* K3Cu3Bi2 (R-3m, #166): r2SCAN+rVV10 net magnetic moment 0.00 μB per atom
* cubic cesium potassium antimonide: DFT-r2SCAN net magnetic moment 0.00 μB per atom
* SmSiBO5 (P3_1, #144): DFT-r2SCAN (remark: 4f moments left out) net magnetic moment 0.00 μB per atom
* MoBTe3 (P-3m1, #164): r2SCAN+D4 net magnetic moment 0.00 μB per atom
* Th4Si3Te2 (P-6m2, #187): DFT-r2SCAN (remark: the magnetic order is undecided) net magnetic moment 0.07 μB per atom
* NaPdN (P4/mmm, #123): r2SCAN+rVV10 net magnetic moment 0.00 μB per atom
* ScAlMoO6 (Pbcn, #60): r2SCAN+U net magnetic moment 0.00 μB per atom
* Li2CaMg2Cd5 (P4/mmm, #123): DFT-PBEsol net magnetic moment 0.00 μB per atom
* AgGaI4 (I-4, #82): r2SCAN+rVV10 net magnetic moment 0.00 μB per atom
* AlSbO3 (P-31m, #162): r2SCAN+rVV10 net magnetic moment 0.00 μB per atom
* ZrPtGa (F-43m, #216): DFT-r2SCAN net magnetic moment 0.33 μB per atom
* BaTi3Se6 (P-31m, #162): DFT-PBEsol net magnetic moment 0.00 μB per atom
* CaMgCdBr6 (P312, #149): r2SCAN+rVV10 net magnetic moment 0.00 μB per atom
* lead suboxide (P4_2/mnm, #136): rev-vdW-DF2 net magnetic moment 0.00 μB per atom
* Sr2GeP4 (I-42d, #122): DFT-r2SCAN net magnetic moment 0.00 μB per atom
* Ca5MgP4 (Pnma, #62): r2SCAN+rVV10 net magnetic moment 0.00 μB per atom